Crystal & Space group & System & Functional & Result \\
\hline
trigonal ordered Sn$_{0.5}$Ge$_{0.5}$ & P3m1, no. 156 & -1.2% biaxial strain parallel to (0001) & AM05 & near-Fermi-level density of states (DOS, window half-width ≈ 0.2 eV) 0.105 states/eV per atom \\
orthorhombic TaIrCoNi & Pmmm, no. 47 & - & GGA-PBEsol & near-Fermi-level density of states (DOS, window half-width ≈ 0.2 eV) 0.653 states/eV per atom; ⟨v$_{F}$⟩ 2.768 10⁵ m/s; near-E$_{F}$ spin polarization -42.02 %; highest spin magnetic moment among all atomic sites 0.499 Bohr magnetons \\